Calculated properties

Ta₂ZnC (space group R3̄m), in the Mo₂ZnC lattice by r²SCAN => mean NN distance 2.289 Å, average of the 3 shortest interatomic distances from the Ta site 2.136 Å
TiCoSi (space group P6̄2m), +2.25% shear deformation between [112̄0] and [0001] by r²SCAN => mean NN distance 2.392 Å, smallest first-neighbour distance of cobalt 2.312 Å, distance from Co to its farthest first-shell neighbor 2.960 Å
Ni3Si4 (space group C2/m), +2.4% biaxial strain in the (010) plane, other dimensions held by r²SCAN => mean NN distance 2.341 Å, smallest first-neighbour distance of nickel 2.317 Å, distance from Ni to its farthest first-shell neighbor 2.539 Å
TiCo4Pt (space group F-43m), -1.5% biaxial strain in the (111) plane, other dimensions held by PBEsol => mean NN distance 2.422 Å, smallest first-neighbour distance of cobalt 2.284 Å, distance from Co to its farthest first-shell neighbor 2.326 Å